{"compound": "monoclinic hafnium(IV) oxide", "space_group": "P2_1/c, no. 14", "system": "Cu_i-Lu_Hf associate, charge +1, spin 1/2, about C1 symmetry, nucleus: Lu with 7 O at 2.14 to 2.32 Å, part of the defect, 2.99 Å from the atom with the most spin", "method": "DD-PBE0 on HSE06 geometries", "remark": "the isotropic part lacks core polarization", "isotropic ¹⁷⁵Lu hyperfine coupling a [MHz]": -8.04, "axial ¹⁷⁵Lu hyperfine coupling b (A∥ = a + 2b) [MHz]": 0.29}